{"compound": "zinc-blende gallium antimonide", "system": "Be-on-Ga substitution complexed with a Te-on-Sb substitution (Be_Ga–Te_Sb), charge state 0, C_3v symmetry", "method": "RPBE at r2SCAN's lattice", "mean bond length d_Be–Sb from the defect Be to its 3 nearest Sb atoms (64-atom host supercell, 1×1×1 k-mesh) [angstrom]": 2.457}